phonons alone in PBEsol, at 300 K gives Pd4Ag2P (P4/mmm) a mean free path of electrons at 300 K of 14.1 nm.
phonons alone in PBEsol, at 300 K gives Ca2Pd2H (P4/mmm) a mean free path of electrons at 300 K of 14.0 nm.
phonons alone in PBEsol, at 300 K gives YRhGa2 (Cmcm) a mean free path of electrons at 300 K of 2.8 nm.
phonons alone in PBEsol, at 300 K predicts that ReGa4 (Im-3m) has a mean free path of electrons at 300 K of 3.9 nm.
phonons alone in PBEsol, at 300 K predicts that Mg3Sn (P63/mmc) has a mean free path of electrons at 300 K of 7.3 nm.
phonons alone in PBEsol, at 300 K gives Ca2GaSi3 (R3m) a mean free path of electrons at 300 K of 7.3 nm.
phonons alone in PBEsol, at 300 K gives CaNi2Si2 (I4/mmm) a mean free path of electrons at 300 K of 8.2 nm.
phonons alone in PBEsol, at 300 K predicts that La2YBi3Te2 (I4/mmm) has a mean free path of electrons at 300 K of 15.2 nm.
phonons alone in PBEsol, at 300 K gives PtCd2 (P4/mmm) a mean free path of electrons at 300 K of 21.7 nm.
phonons alone in PBEsol, at 300 K predicts that A15 Nb3Sb has a mean free path of electrons at 300 K of 5.8 nm.
phonons alone in PBEsol, at 300 K predicts that Sc3SnB (Pm-3m) has a mean free path of electrons at 300 K of 10.7 nm.
phonons alone in PBEsol, at 300 K predicts that NaPdSb (Cmcm) has a mean free path of electrons at 300 K of 9.9 nm.
phonons alone in PBEsol, at 300 K gives LaZnGe (P-6m2) a mean free path of electrons at 300 K of 2.6 nm.
phonons alone in PBEsol, at 300 K gives antiperovskite Sc3SnC a mean free path of electrons at 300 K of 8.6 nm.
phonons alone in PBEsol, at 300 K gives ZrCuSiAs (P4/nmm) a mean free path of electrons at 300 K of 18.1 nm.
phonons alone in PBEsol, at 300 K predicts that L12 LaPd3 has a mean free path of electrons at 300 K of 26.0 nm.
phonons alone in PBEsol, at 300 K predicts that YCo2B2 (I4/mmm) has a mean free path of electrons at 300 K of 12.7 nm.
phonons alone in PBEsol, at 300 K predicts that LaNiP (P6_3/mmc) has a mean free path of electrons at 300 K of 7.9 nm.
phonons alone in PBEsol, at 300 K gives LiBaAuSb2 (P4/nmm) a mean free path of electrons at 300 K of 6.8 nm.
phonons alone in PBEsol, at 300 K predicts that Sr2Cu2Cl (P-6m2) has a mean free path of electrons at 300 K of 11.4 nm.
phonons alone in PBEsol, at 300 K predicts that RhAuZn2 (P4/mmm) has a mean free path of electrons at 300 K of 29.8 nm.
phonons alone in PBEsol, at 300 K gives ThBe2H2 (P-3m1) a mean free path of electrons at 300 K of 32.6 nm.
phonons alone in PBEsol, at 300 K predicts that CoNiP (P4/nmm) has a mean free path of electrons at 300 K of 8.9 nm.
phonons alone in PBEsol, at 300 K predicts that LiThSb (I4/mmm) has a mean free path of electrons at 300 K of 7.2 nm.